Simulation summary

LiBr in P63/mmc by PBE+D2 -> min. optical phonon freq. at Γ (imag. as negative) 109.1 cm⁻¹, ε∞ (isotropic average) 3.543; vs measured: LiBr (Fm-3m): electronic permittivity 3.2 (table mostly at 300 K)